- hydroxylated (1̄11) face of monoclinic-phase ZrO₂ bearing 4.5 bridging OH groups per square nanometer, surface Zr atom (bonded to 6 O, and to Cl of the adsorbate; 1.6 Å below the adsorbate-free surface's top heavy atom; one of 2 alike) beside intact adsorbed BCl3, adsorbate coverage of 0.75 per nm²: r2SCAN ΔSCF on r2SCAN+rVV10 geometries (remark: its lab check passed, but had no case like this; a bond of the surface opens; less sure for a transition metal in a compound) Zr 3d5/2 CLS relative to the substrate component 0.20 eV, initial-state part of BE(Zr 3d5/2) − BE(substrate Zr 3d5/2) 0.13 eV, Zr 3d5/2 core-level shift from the substrate line (final-state part only) 0.07 eV